Within PET-OMAD-S (machine-learned potential), a two-dimensional (2D) nanosheet of Ge4I5Br3 (remark: doubtful: the cell and its end members may not have kept one structure) is found to have an alloy formation energy referenced to the corresponding GeI2 and GeBr2 sheets of 2.152 meV per atom. A sheet of Ge2IBr3 was studied in PBEsol (remark: doubtful: the cell and its end members may not have kept one structure), where its alloy formation energy referenced to the corresponding GeI2 and GeBr2 sheets equals 3.176 meV per atom.